Fe2NiPt5 (space group I4/mmm, tetragonal) by GGA-PBEsol -> calculated density 17.24 g cm⁻³, mean nearest-neighbor separation 2.685 Å, a-axis length 5.416 Å, cell length c 7.526 Å, average distance from Ni to its 12 nearest neighbors 2.692 Å, average distance from Pt to its 12 nearest neighbors 2.692 Å
rock-salt LiCl (space group Fm-3m, cubic), (001) surface plane, 7.7 Å film by LDA -> theoretical E_gap 5.79 eV [experiment: bulk LiCl (NaCl structure, Fm-3m): band gap = 9.4 eV]
alpha-MgCl2, neutral O at an interstitial site, under +2% of biaxial strain in the (0001) plane, 36-atom cell, Cl-rich by SevenNet-l3i5 (machine-learned potential) (remark: doubtful: it includes the strain energy of another functional's geometry) -> formation energy 0.83 eV
RuIr, film with its surfaces parallel to the (0001) planes, about 9 Å thick ({0001} on the underlying hexagonal axes), with Co for the outermost Ir by LDA -> total magnetic moment per atom 0.71 μ_B/atom
ordered CdSe0.5Te0.5 (space group P3m1, trigonal), (11-20) surface plane, 11.3 Å film by GGA-PBE -> conduction band minimum below the vacuum level 4.23 eV
rock-salt TiN by PW91 -> D(E) averaged from about 0.4 eV below to about 0.4 eV above EF 0.419 states/eV per atom
SnGe7Si4 (space group P3m1), neutral Ge-on-Si antisite (site 1 of 4), 36-atom cell by HSE -> theoretical maximum bandgap in the neighbourhood of the Fermi energy 0.373 eV, theoretical ε(lowest unoccupied) − ε(highest occupied) 0.373 eV
MgTiO3 (space group C2/m, monoclinic), (001) surface plane, 12.7 Å film by r²SCAN -> mean nearest-neighbor separation 1.903 Å, distance between the top and bottom atomic planes of the slab 10.58 Å, shortest nearest-neighbor distance 1.754 Å
L11 NiCu (space group R-3m, rhombohedral), neutral vacancy on the Ni sublattice, 32-atom cell, Cu-rich by PET-OMat-S (machine-learned potential) -> formation energy 1.56 eV
PaSO (space group F-43m, cubic), (110) surface plane, 8.4 Å film by GGA-PBEsol -> surface energy σ -0.67 J/m²
Al4ZrTiO10 (space group Amm2, orthorhombic) by AM05+U -> conduction-band effective mass 3.91 m_0
Pb4CdTe5 (space group I4/m) by GGA-PBEsol -> theoretical E_gap 0.00 eV
Si3GeAs4O2 (space group P1, triclinic) by GGA-PBE (remark: doubtful: it includes the strain energy of another functional's geometry) -> E_f -0.57 eV/atom
Hg6STe5 (space group P3m1, trigonal) by GGA-PBEsol -> a-axis length 4.538 Å, cell length c 22.22 Å
ordered Ga0.2Al0.8As (space group Imm2, orthorhombic), neutral native Ga interstitial, 30-atom cell, from the pure elements by r²SCAN (remark: doubtful: it includes the strain energy of another functional's geometry) -> formation energy 3.76 eV
Cd3ZnS2Se2 (space group P3m1), Ga substituting for Zn, 1 in 4 by r²SCAN (remark: doubtful: the moment doesn't fit the electron count, so bands are partly filled on this k-mesh) -> total spin moment ms of the cell 0.674 Bohr magnetons, maximum local spin moment 0.183 Bohr magnetons
ordered Sn0.5Ge2.5N4 (space group R-3m, rhombohedral), substitutional C on the N site (next to 4 Ge), 1 in 16 by PBE+D3 (remark: doubtful: it includes the strain energy of another functional's geometry) -> substitutional energy 2.75 eV
SiC (space group P3m1, trigonal), substitutional B on the C site (site 2 of 5), 1 in 20 by GGA-PBEsol -> substitutional energy 2.10 eV
Rb2LiRhCl6 (space group P-3m1, trigonal) by GGA-PBEsol -> average volume per atom 24.8 Å³/atom
WMo6C7 (space group P-6m2, hexagonal), substitutional vanadium on the Mo site (site 1 of 3), 16.7% V by LDA -> D(E) averaged from about 0.4 eV below to about 0.4 eV above EF 0.326 states/eV per atom
Cr3B4 (space group Immm, orthorhombic), (100) surface plane, 7.2 Å film by GGA-PBE (remark: doubtful) -> E_vac − EF 4.38 eV [experiment: Cr3B4 (Immm): work function = 3.14 eV (298 K)]
Mo5B2Si (space group Fmmm), In substituting for Si, 1 in 4 by GGA-PBEsol -> a-axis length 8.559 Å, lattice parameter b 8.557 Å, cell length c 11.09 Å, average of the 10 shortest interatomic distances from the doping site 2.699 Å, atomic volume change ΔΩ/Ω0 2.230 %
ordered Ge0.25Si0.75O2 (space group C2, monoclinic), neutral vacancy on the Si sublattice (site 1 of 2), 24-atom cell by MS2 -> total spin moment ms of the cell 4 Bohr magnetons, maximum local spin moment 0.794 Bohr magnetons
ordered Hf0.5Ti0.5Si (space group Pmc21, orthorhombic) by GGA-PBE -> average volume per atom 16.1 Å³/atom